Sr15Ca [P4/mmm] by r2SCAN -> net spin moment 0.2 μB/atom
Cs<sub>2</sub>Cr(NO<sub>3</sub>)<sub>5</sub> [P3<sub>2</sub>21] by r²SCAN+U -> net spin moment 0.1 μB/atom
La<sub>2</sub>MnPt<sub>6</sub>B [R-3m] by r2SCAN -> net spin moment 0.0 μB/atom
Cs2HgPuCl6 [Pmmn] by r²SCAN+rVV10 -> net spin moment 0.0 μB/atom
BaAgF<sub>6</sub> [P-1] by r2SCAN -> net spin moment 0.0 μB/atom
La2CuZnSi2 [P-6m2] by r2SCAN -> net spin moment 0.1 μB/atom
CaCuVTe<sub>3</sub> [P2<sub>1</sub>/m] by r²SCAN+rVV10 -> net spin moment 0.3 μB/atom
SrCoF4 [I41/a] by r²SCAN+U -> net spin moment 0.0 μB/atom
Cs<sub>2</sub>Am(AsO<sub>4</sub>)<sub>2</sub> [I4<sub>1</sub>/amd] by r2SCAN -> net spin moment 0.4 μB/atom
YbUO4 [R-3m] by r²SCAN+U -> net spin moment 0.0 μB/atom
Hf<sub>2</sub>Zr<sub>8</sub>MnSb<sub>5</sub> [I422] by r2SCAN -> net spin moment 0.0 μB/atom
BaLa<sub>3</sub>Cr<sub>3</sub>TiO<sub>12</sub> [P2/c] by r²SCAN+U -> net spin moment 0.0 μB/atom